Simulation summary

We ran r2SCAN+rVV10 on the reaction Hf(NMe2)4 → C8H23HfN4* + H* (by C-H scission; Hf(NMe2)4 = tetrakis(dimethylamido)hafnium) at a full inhibitor layer of HCOOH (bound by HCOOH → CHO2* + ½ H2; 6.7 per nm²), less one molecule per cell, on bare copper(111) (1.48 nm² periodic slab model) (remark: not checked against measurements; an unconfirmed saddle; the inhibitors move aside, over an unknown barrier) and found that its TS energy relative to separated reactants is -1.23 eV and its activation barrier from the adsorbed state is 0.21 eV.
When the aqueous cleavage of the Si-H bond of Si(SiH3)(OH)2-H (a cluster model of silicon) by HF (3 further explicit waters, etchant at 1 mol/L, associative path) is calculated with PBE0-D3(BJ)/SMD//B3LYP-D4 (remark: this method missed its lab check; the change with temperature is unreliable), the common logarithm of the transition-state theory (TST) rate per bond per second in 1 molar etchant at 80 °C is 3.1.
When the gas-phase dissociation Ti(OMe)3⁻ → Ti(OMe)2⁻ + OCH3 is calculated with ωB97M-V//ωB97X-D3(BJ) (remark: not checked against measurements; more diffuse functions might bind the anion more), the ΔE$_{diss}$(0 K) is 4.02 eV.
When a surface Ir atom (bonded to 9 Ir, and to C of the adsorbate; 1.2 Å below the adsorbate-free surface's top heavy atom) beside intact adsorbed hexafluoroacetylacetone (enol) on O-covered Ir(111) (0.25 ML, fcc sites, 2×2) (adsorption density 0.98 nm⁻²) is calculated with PBEsol ΔSCF on r2SCAN+rVV10 geometries (remark: its lab check passed, but had no case like this; a bond of the surface opens), the Ir 4f7/2 binding energy (referenced to the Fermi level, calibrated to one measured line) is 60.68 eV and the Ir 4f7/2 core-level shift with respect to the substrate line is -0.12 eV.
We ran r2SCAN on a Zn atom (bonded to 4 O; 3.84 Å from the defect) at an O vacancy holding one H (charge +1; as H on metal; the missing O was bonded to 2 Ga and 1 Zn; nearest metals Ga at 1.8 Å, Zn at 1.9 Å, Ga at 2.6 Å, Ga at 2.7 Å and Ga at 3.7 Å) in a-In–Ga–Zn–O with cation ratio In:Ga:Zn = 2:1:1 (remark: such values missed their lab check; a learned potential made the glass) and found that its ⁶⁷Zn NQCC (C_Q) is 31.3 MHz and its asymmetry parameter η of the electric field gradient tensor is 0.18.
We ran HSE06 at r2SCAN's lattice on the carbon–aluminum complex ($\mathrm{C_{Si}}$–$\mathrm{Al_{Si}}$) in alpha-quartz silicon(IV) oxide (C1-symmetric defect with net charge -1) and found that its minimum C-O bond distance at the defect site is 1.321 Å.
When a vdW stack of 4 MoSe$_{2}$ monolayers in AbA/CaC/AbA/BcB registry (registry given bottom first, anions in caps) is calculated with r2SCAN+rVV10, the a (fixed at the monolayer value) is 3.302 Å, the electrostatic potential offset between vacuum plateaus (top minus bottom) is -49.6 mV and the out-of-plane dipole moment per unit area P_2D (positive upward) is -0.439 pC/m.
When the reaction Ru(Cp)* → Ru(cyclo[CCHCHCHCH])* + H* on Ru(0001) precovered with 3.9 O per nm² (periodic surface cell of 1.02 square nanometres) is calculated with rev-vdW-DF2 (remark: this method missed its lab check on clean surfaces' barriers), the barrier height from the adsorbed reactant to the transition state is 0.95 eV, the reverse E$_{a}$ relative to isolated adsorbed products is 0.42 eV and the change in transition-state energy from the clean surface, with both energies relative to the gas is 0.53 eV.
When gaseous nPrCOOH (name: butyric acid) is calculated with ωB97M-V without VV10//ωB97X-D3(BJ), the magnitude of the dipole moment is 1.54 D and the isotropic static electronic polarizability is 8.67 Å³.
We ran r2SCAN on aluminum diffusion via vacancies in MoSi$_{2}$ (moly disilicide) (I4/mmm) (Si-substitutional, in a pair with V_Si, rich limits at Δμ$_{i}$ = 0 or zero vacancy formation energy, whichever is reached first, without other compounds) (remark: this method missed its lab check; may not be converged with the cell's size; diffusion in real samples may be far faster) and found that its activation energy of diffusion with equilibrium vacancies, Mo-rich is 2.48 eV and its activation energy of diffusion with equilibrium vacancies, Si-rich is 3.19 eV.
We ran r2SCAN on the (10-13)[1-210] symmetric tilt grain boundary in hcp Os and found that its nearest-neighbour Os–Os spacing (minimum) is 2.57 Å.
When a Ga atom (bonded to 5 O; 3.21 Å from the defect) at an O vacancy holding one H (charge -1; as H on metal; the missing O was bonded to 1 In and 2 Ga; nearest metals Ga at 2.0 Å, In at 2.1 Å, Ga at 2.2 Å, Ga at 2.6 Å and Ga at 3.4 Å) in a-In–Ga–Zn–O with cation ratio In:Ga:Zn = 2:3:1 is calculated with HSE06 on r2SCAN geometries (remark: such values missed their lab check; a learned potential made the glass; it may ionize in a larger cell; metals trap two of the electrons, and in HSE06 such forms are almost never as stable as charge +1), the ⁷¹Ga quadrupolar coupling constant C_Q is -19.1 MHz.
We ran DD-PBE0 on HSE06 geometries on lanthanum-site carbon ($\mathrm{C_{La}}$) in A-lanthanum sesquioxide (charge +3, spin 1, about C1 symmetry, nucleus: O with 5 La at 2.58 to 2.81 Å and 3 O at 2.73 to 2.92 Å, 4.26 Å from the atom with the most spin) (remark: a lower, rearranged state exists; not fully relaxed) and found that its isotropic hyperfine parameter a for ¹⁷O is -21.1 MHz, its ¹⁷O anisotropic hfi parameter (A∥ − a)/2 is -63.4 MHz, its ¹⁷O quadrupole coupling constant is -15.5 MHz and its Voronoi spin population of the atom is 0.880 electrons.
When C54 titanium digermanide (Fddd) (lattice parameters ordered a < b < c) is calculated with TASK (remark: not checked against measurements), the A$_{FS}$ (sum of spin-up and spin-down) is 21.3 Å⁻², the average Fermi velocity is 7.90 ×10⁵ m/s and the DOS at E$_{F}$ is 0.298 states/(eV atom).
We ran a collision-limit estimate on r2SCAN-D4//PBE0-D3(BJ) with Lindemann falloff on the gas-phase reaction Mo(PhEt)2 → Mo(PhEt) + PhEt (PhEt: ethylbenzene) (remark: not checked against measurements) and found that its lg(k$_{upper}$ / s⁻¹) at 300 °C, 100 Pa of N$_{2}$ is -11.5.
When Sc(C$_{2}$H$_{5}$)Cl$_{2}$* + H* -> ScCl$_{2}$* + C$_{2}$H$_{6}$* on Al/Sc-terminated Al$_{3}$Sc (111) is calculated with harmonic transition-state theory on r2SCAN+rVV10//rev-vdW-DF2 (remark: the same calculation in rev-vdW-DF2 missed its lab check on barriers), the 200 °C forward rate constant per site at unit coverages, log10(k/s⁻¹) is -1.4, the 300 °C forward rate constant per site at unit coverages, log10(k/s⁻¹) is 1.3, the 400 °C forward rate constant per site at unit coverages, log10(k/s⁻¹) is 3.2 and the log₁₀(k_−1/s⁻¹), reverse step, per site with θ = 1 for each reacting adsorbate, T = 300 °C is 1.6.
When a neutral C atom on Si's site in clean Si(001)-2×1, strained by −3.0% in its plane (computational cell spanning 2.22 nm^2) is calculated with r2SCAN+rVV10 (remark: includes a rearrangement of the surface; its k-points omit Γ, so the gap may be too wide), the calculated gap of the thin slab with its surface states (with C in the third atomic layer (under a dimer row)) is 0.71 eV and the calculated gap of the thin slab with its surface states (with C in the ninth atomic layer) is 0.68 eV.
When atomic F adsorbed on Si-terminated PtSi(011) (axes b < a < c) is calculated with RPBE//rev-vdW-DF2 (remark: the same calculation in rev-vdW-DF2 missed its lab check on binding energies), the Gibbs free energy change on adsorption (harmonic) at 200 °C and 10 Pa is -4.27 eV, the Gibbs free energy change on adsorption (harmonic) at 300 °C and 10 Pa is -4.06 eV and the Gibbs free energy change on adsorption (harmonic) at 400 °C and 10 Pa is -3.86 eV.
When the reaction [CH3O]* + Ru(dmbd)(CO)3 → [CH3O]Ru(dmbd)(CO)2* + CO (Ru(dmbd)(CO)3 = tricarbonyl(2,3-dimethylbutadiene)ruthenium) at a full inhibitor layer of trimethoxy(propyl)silane (bound by Si(nPr)(OMe)3 → SiC5H13O2* + CH3O*; 1.7 per nm²) on clean TiN (100) facet (1.78 nm² periodic slab model) is calculated with r2SCAN+rVV10 (remark: not checked against measurements; its electronic state is in doubt), the activation barrier from the adsorbed state is 2.41 eV.
We ran HSE06 on the vacancy–lithium complex ($\mathrm{Vac_{O}}$–$\mathrm{Li_{Zn}}$) in InGaZnO$_{4}$ (indium gallium zinc oxide) (P2/m) (Ga and Zn ordered in rows, charge 0, spin 1/2, on the O site with 3 In and 1 Zn at a mean 2.12 Å, about Cs symmetry, nucleus: O with 1 Zn at 2.03 Å and 3 In at 2.13 to 2.19 Å, 3.94 Å from the atom with the most spin) (remark: this charge is never the stable one) and found that its N$_{p}$↑ − N$_{p}$↓ in the atom's PAW sphere is 0.051 electrons.
We ran ωB97X-D3(BJ) on gaseous GeH2FCl⁺ (doublet, cation of: chlorofluorogermane) and found that its bond angle ∠(H–Ge–H) is 128 degrees.
When the reaction Cl* + SiH3Me → H* + SiH2MeCl (SiH3Me = methylsilane) on Si0.5Ge0.5(100)-(2×1), with one Cl on each dimer atom (1.22 nm² cell) is calculated with ωB97M-V//r2SCAN+rVV10 (remark: not checked against measurements; one random arrangement of the alloy), the reaction energy to the adsorbed products, relative to the separated reactants is -0.57 eV, the ΔE, separated reactants → separated products is -0.38 eV and the E$_{des}$ of the gaseous product is 0.19 eV.
We ran HISS on one added water molecule (whole or as two hydroxyls) in amorphous Ga-Zn oxide (Ga:Zn = 1:1) (at a site beside a void where it rests at charge 0 as two hydroxyls, with O bonded to Ga at 1.88 Å, Ga at 1.98 Å, and O bonded to Ga at 2.00 Å, Ga at 2.14 Å, Ga at 2.20 Å, Fermi level at the conduction band minimum, against water vapour) (remark: a learned potential made the glass; not checked against measurements, and a related check on crystals missed; without dispersion; one site in one model) and found that its formation energy at charge 0 is -0.31 eV.
We ran LDA on r2SCAN+rVV10 geometries on a free-standing (110) film of 7 cation layers cut from polar orthorhombic (Pca21) HfO2 (polar axis c, bare) (remark: not checked against measurements) and found that its surface energy per unit area (mean of both faces) is 2.0 J m⁻², its total energy relative to the bulk m-phase (P21/c) is 699.3 meV per cation, its bulk energy difference ΔE, parent phase minus monoclinic (P21/c) phase is 48.6 meV per cation and its vacuum-level difference ΔE$_{vac}$ between the two sides (absolute value) is 0.12 eV.